First-principles data

C6H9N3S2 (space group P21, no. 4), -2.4% biaxial strain in the (001) plane by r2SCAN+D3(BJ) → E(ε) − E(0) 0.765 meV per atom, mean in-plane normal stress in the tension-positive convention -0.461 GPa
Ba2SrI6 (space group P-62m, no. 189), +1.6% uniaxial strain along [11-20] by vdW-DF-cx → E(ε) − E(0) 0.945 meV per atom, uniaxial stress σ (positive in tension) 0.471 GPa
Ba2HfNbO6 (space group Fm-3m), +1% biaxial strain in the (111) plane by PET-OMAD-S (machine-learned potential) → E(ε) − E(0) 2.537 meV per atom, mean in-plane normal stress in the tension-positive convention 2.894 GPa
SrRu2O6 (space group P-31m, no. 162), -0.75% biaxial strain in the (11-20) plane by PET-OMAD-S+D3(BJ) (machine-learned potential) → E(ε) − E(0) 0.539 meV per atom, mean in-plane normal stress in the tension-positive convention -0.868 GPa
LaAu6Si2 (space group P4/mmm), -1.6% biaxial strain in the (001) plane by HSE06 (remark: doubtful) → E(ε) − E(0) 1.286 meV per atom
Sc2ZrNiCu2Al3 (space group Amm2, no. 38), +2.25% biaxial strain in the (100) plane by HSE06 (remark: doubtful) → E(ε) − E(0) 6.032 meV per atom
In5AlP5Sb (space group P3m1, no. 156), +1% uniaxial strain along [1-100] by r²SCAN → E(ε) − E(0) 0.513 meV per atom, uniaxial stress σ (positive in tension) 0.772 GPa
LaZn2GeC (space group Cmcm, no. 63), -0.8% biaxial strain in the (001) plane by PET-MAD-S 1.6 (machine-learned potential) → E(ε) − E(0) 0.956 meV per atom, mean in-plane normal stress in the tension-positive convention -1.101 GPa
hexagonal InGaO3, +2.25% shear strain between [11-20] and [0001] by PET-OMAD-S (machine-learned potential) → E(ε) − E(0) 1.631 meV per atom, shear stress τ 2.017 GPa
Mg2Cu3SbO6 (space group R-3c, no. 167), -0.8% biaxial strain in the (10-10) plane by r²SCAN → E(ε) − E(0) 1.836 meV per atom, mean in-plane normal stress in the tension-positive convention -2.864 GPa
Ca2CdPSb (space group Cmc21, no. 36), +1% uniaxial strain along [100] by PET-OMat-S+D3(BJ) (machine-learned potential) → E(ε) − E(0) 0.631 meV per atom, uniaxial stress σ (positive in tension) 0.769 GPa
InBi (space group P4/nmm), +1.6% biaxial strain in the (110) plane by LDA → E(ε) − E(0) 3.306 meV per atom, mean in-plane normal stress in the tension-positive convention 1.018 GPa
nitrogen (space group P-1, no. 2), -0.75% uniaxial strain along [010] by MACE-MPA-0+D3(BJ) (machine-learned potential) → E(ε) − E(0) 0.016 meV per atom, uniaxial stress σ (positive in tension) -0.078 GPa
MnCuZn6 (space group P4/mmm, no. 123), +3% biaxial strain in the (001) plane, other dimensions held by PBEsol (remark: doubtful) → E(ε) − E(0) 15.66 meV per atom
Nb2W5 (space group R-3m), +1% biaxial strain in the (11-20) plane by MACE-MPA-0 (machine-learned potential) → E(ε) − E(0) 4.726 meV per atom, mean in-plane normal stress in the tension-positive convention 4.469 GPa
Ni2Cu4Al (space group R3m, no. 160), -1.6% biaxial strain in the (0001) plane by EAM (force field) → E(ε) − E(0) 4.599 meV per atom, mean in-plane normal stress in the tension-positive convention -4.064 GPa
scheelite-type barium tungstate, +2% biaxial strain in the (100) plane by r²SCAN → E(ε) − E(0) 2.780 meV per atom, mean in-plane normal stress in the tension-positive convention 1.480 GPa
In4NAs2Sb (space group R3m, no. 160), -3% uniaxial strain along [0001], other dimensions held by PET-OMat-S (machine-learned potential) → E(ε) − E(0) 8.344 meV per atom, uniaxial stress σ (positive in tension) -3.270 GPa
Na4TeO5 (space group I4, no. 79), +1% biaxial strain in the (110) plane, other dimensions held by PET-OMAD-S (machine-learned potential) → E(ε) − E(0) 0.848 meV per atom, mean in-plane normal stress in the tension-positive convention 0.994 GPa
YTi2N3 (space group I4/mmm, no. 139), +1% biaxial strain in the (001) plane by PET-OMat-S (machine-learned potential) → E(ε) − E(0) 3.090 meV per atom, mean in-plane normal stress in the tension-positive convention 4.243 GPa
tantalum phosphide (space group I41md, no. 109), +0.8% uniaxial strain along [110] by LDA → E(ε) − E(0) 1.286 meV per atom, uniaxial stress σ (positive in tension) 3.515 GPa
Cs2NaMnH6 (space group P-3m1, no. 164), +1.5% biaxial strain in the (0001) plane by MACE-MPA-0 (machine-learned potential) → E(ε) − E(0) 1.422 meV per atom, mean in-plane normal stress in the tension-positive convention 0.784 GPa
MgRuIn (space group Amm2, no. 38), -2.4% biaxial strain in the (001) plane by r2SCAN+D3(BJ) → E(ε) − E(0) 15.35 meV per atom, mean in-plane normal stress in the tension-positive convention -6.381 GPa
UMn2Ge2 (space group I4/mmm), +1.2% biaxial strain in the (001) plane by HSE06 (remark: doubtful) → E(ε) − E(0) 2.767 meV per atom, mean in-plane normal stress in the tension-positive convention 1.680 GPa